Simulation summary

Crystal & System & Method & Remark & Result \\
\hline
the reaction Al(CH3)2Cl* → Al(CH3)Cl* + CH3* on Al-terminated γ-TiAl(110) precovered with 7.3 Br per nm² & 1.37 nm² cell & RPBE//rev-vdW-DF2 & the surface itself rearranges; the layer has a lower arrangement that the search missed; the barrier may be too high, as the path starts above the reactants' lowest state; may include a further rebuilding of the surface & Ea from the adsorbed reactant 1.37 eV \\
HN(CH3)2* → N(CH3)2* + H* on the Al-terminated Ni2Al3(10-11) surface & - & RPBE//rev-vdW-DF2 & - & Ea from the adsorbed reactant 0.85 eV; transition-state energy referenced to the vapor-phase reactant 0.18 eV \\
Rh(hfac)(CO)2(ads) → Rh(CF3C(O)CC(CF3)O)(CO)2(ads) + H(ads) on Rh(211) bearing 4.5 Si atoms per square nanometre & 1.78 nm² cell, hfac: hexafluoroacetylacetonate & r²SCAN+rVV10//rev-vdW-DF2 & the same calculation in rev-vdW-DF2 missed its lab check on clean surfaces' barriers; the slab's lower magnetic state isn't used & Ea from the adsorbed reactant 0.90 eV; transition-state energy referenced to the vapor-phase reactant -3.43 eV \\
the reaction Ta(HN(CH3)2)(N(CH3)2)3N* → Ta(N(CH3)2)3N* + HN(CH3)2* on N-terminated ε-TaN(10-11) & - & RPBE//rev-vdW-DF2 & the top lies below the separated reactants or products & Ea from the adsorbed reactant -0.03 eV \\
reaction SiH3CH3* → CH3* + SiH3* on Si-terminated C54-TiSi2(111) precovered with 1.7 C6H6 per nm² & 1.82 nm² cell & optB88-vdW//rev-vdW-DF2 & the same calculation in rev-vdW-DF2 missed its lab check on clean surfaces' barriers; an adsorbed state may be short-lived & Ea from the adsorbed reactant 0.83 eV \\
elementary step SiH2I2* → SiHI2* + H* on tetragonal WSi2(112) (Si termination) with N(CH3)2 pre-adsorbed at 4.0 per nm² & 1.24 nm² cell & r²SCAN+rVV10//rev-vdW-DF2 & the same calculation in rev-vdW-DF2 missed its lab check on clean surfaces' barriers; the barrier may be too low, as DFT didn't follow the whole path & Ea from the adsorbed reactant 0.84 eV; reverse activation energy relative to the separately adsorbed products 1.33 eV; transition-state energy referenced to the vapor-phase reactant 0.42 eV \\
reaction Sc(N(CH3)2)3* → Sc(CH3NCH2)(N(CH3)2)2* + H* on Al/Sc-terminated Al3Sc(111) precovered with 10.3 Sc per nm² & 2.03 nm² cell & optB88-vdW//rev-vdW-DF2 & the same calculation in rev-vdW-DF2 missed its lab check on clean surfaces' barriers; the program warned about an electronic state & Ea from the adsorbed reactant 0.47 eV; transition-state energy referenced to the vapor-phase reactant -4.24 eV; transition-state energy relative to that on the clean surface, both referenced to the gas phase -2.12 eV \\
cyclo[C(O)CCHCHCHCH]* → cyclo[CCCHCHCHCH]* + O* on Ir(100) & - & RPBE//rev-vdW-DF2 & - & Ea from the adsorbed reactant 0.97 eV \\
elementary step SiHCl3* → SiHCl2* + Cl* on RuSi(110) (CsCl structure, Ru/Si termination) precovered with 14.4 Si nm⁻² & 0.97 nm² cell & rev-vdW-DF2 & this method missed its lab check on clean surfaces' barriers; the surface itself rearranges & Ea from the adsorbed reactant 0.74 eV; reverse activation energy relative to the separately adsorbed products 1.28 eV; transition-state energy referenced to the vapor-phase reactant 0.32 eV \\
the reaction CHCC* → CH* + C2* on Sc/Si-terminated ScSi(010) (axes c < a < b) & - & r²SCAN+rVV10//rev-vdW-DF2 & the same calculation in rev-vdW-DF2 missed its lab check & Ea from the adsorbed reactant 1.41 eV \\
C–O bond scission in cyclo[CH(O)CHCHCHCH]* to give C5H5* and O* on Pt(111) & - & optB88-vdW//rev-vdW-DF2 & the same calculation in rev-vdW-DF2 missed its lab check & Ea from the adsorbed reactant 1.07 eV \\
reaction Cu(hfac)(cod)* → Cu(cyclo[CCH2CH2CHCHCH2CH2CH])(hfac)* + H* on Al/Cu-terminated θ-CuAl2(101) & cod: 1,5-cyclooctadiene, hfac: hexafluoroacetylacetonate & optB88-vdW//rev-vdW-DF2 & the same calculation in rev-vdW-DF2 missed its lab check; the surface itself rearranges; it probably has a faster way to split & Ea from the adsorbed reactant 1.53 eV; transition-state energy referenced to the vapor-phase reactant -1.16 eV \\
the reaction Si(CH3)3(OC(CH3)(CHC(CH3)(O)))* → Si(CH3)2(OC(CH3)(CHC(CH3)(O)))* + CH3* on Ni(111) & - & optB88-vdW//rev-vdW-DF2 & the same calculation in rev-vdW-DF2 missed its lab check & Ea from the adsorbed reactant 1.18 eV; transition-state energy referenced to the vapor-phase reactant -0.82 eV \\
the reaction PH2* → PH* + H* on Co/Si-terminated CoSi2(110) & - & rev-vdW-DF2 & this method missed its lab check & Ea from the adsorbed reactant 0.37 eV \\
elementary step Ru(dmpd)2* → Ru(CH3C(CH)CHC(CH2)CH3)(dmpd)* + H* on NH-precovered Ru(10-15) (5.9 NH/nm²) & 1.69 nm² cell, dmpd: 2,4-dimethylpentadienyl & optB88-vdW//rev-vdW-DF2 & the same calculation in rev-vdW-DF2 missed its lab check on clean surfaces' barriers; the layer rearranges into a higher form than its reference, and a lower one may exist; the search may have missed a lower arrangement of the layer & Ea from the adsorbed reactant 0.40 eV; transition-state energy referenced to the vapor-phase reactant -1.32 eV \\
reaction Zr(CH3O)(MeCp)2* → Zr(CH3O)(MeCp)* + (MeCp)* on Si-terminated ZrSi2(021) (axes c < a < b) & - & optB88-vdW//rev-vdW-DF2 & the same calculation in rev-vdW-DF2 missed its lab check; a much lower path may exist & Ea from the adsorbed reactant 1.13 eV \\